Calculated properties

| Crystal | Symmetry | System | Method | Remark | Result |
|---|---|---|---|---|---|
| the reaction SiCl2OCH3* → CH3O* + SiCl2* on Si-terminated TaSi2(10-12) | - | - | r2SCAN+rVV10//rev-vdW-DF2 | not checked against measurements | reaction energy (each species adsorbed separately) 0.32 eV |
| beta-Si3N4 | - | H in an interstitial position adjacent to a Ti-for-Si substitution (H_i–Ti_Si), charge -2, Cs symmetry, local vibrational mode: the 6th highest of 7, mostly of atoms other than the defect's H, in a phonon gap | r2SCAN | its lab check passed, but had no case like this | isotope shift of the harmonic wavenumber (¹⁵N in place of ¹⁴N at an N 2.12 Å from the defect's H) -6.2 cm-1 |
| amorphous HfO2 on amorphous InGaZn4O7 | - | Hf atom (bonded to 6 O at 1.98 to 2.20 Å; 1.7 Å into the amorphous HfO2 from the interface) in a stack | HSE06 ΔSCF | atoms' shifts narrowly missed their lab check; one small model of the interface; the frozen core made Hf's shifts 21% too large in test molecules | core-level Hf 4f binding-energy shift (relative to the mean line inside the amorphous HfO2) -0.08 eV |
| zincblende GaP | F-43m | Ga interstitial (Ga_i), charge 0, spin 1/2, about Cs symmetry, nucleus: Ga with 3 P at 2.38 to 2.62 Å and 4 Ga at 2.67 to 2.76 Å, part of the defect, 2.67 Å from the atom with the most spin | r2SCAN on HSE06 geometries | this charge is never the stable one; the state is in doubt | net spin on the atom (in its Voronoi cell) 0.050 electrons |